First-principles data

Calculations on an O atom (bonded to 3 Ga; 3.96 Å from the defect) at interstitial H (charge -1; as H on metal; nearest metals Ga at 1.6 Å, In at 2.5 Å, In at 2.8 Å, In at 3.0 Å and Ga at 3.2 Å) in a-InGaO (In:Ga = 2:1) with LAK on r2SCAN geometries (remark: such values missed their lab check; a learned potential made the glass; usually not the lowest form at this charge) yield a ¹⁷O quadrupolar coupling constant C_Q of 5.01 MHz.
Calculations on the band of the skeletal bend at CH bonded to two C and Ru (mixed with the bend of CH bonded to two C and Ru; skeletal bend at Ru bonded to five C and four Mo; the higher in wavenumber of 2 such; 2 modes per cell) at the reacting site after the step RuCp2 → Ru(C5H5)* + C5H5* on uncovered (110) face of molybdenum (1.1 nm² per periodic cell) with PBEsol (remark: not checked against measurements; the product may have lower forms) yield an integrated IR absorption intensity per cell, polarised along the surface normal of 0.2 km/mol.